PBEsol predicts that SnWO5 in Pm (-0.75% biaxial strain in the (001) plane) has a mean atomic volume of 13.5 Å3/atom.
PBE+D3(BJ) gives ReMo₂TiS₈ in P3m1 (+3% (0001) biaxial strain) a mean atomic volume of 18.3 Å3/atom.
r2SCAN+rVV10 predicts that HfSe2 in P63/mmc has a mean atomic volume of 25.3 Å3/atom.
r²SCAN predicts that WTiN₂ in P6̄m2 has a mean atomic volume of 10.0 Å3/atom.